{"formula": "In3AlO6", "sg": "R-3", "xc": "r2SCAN", "a-axis length [Å]": 8.862, "c lattice constant [Å]": 10.47}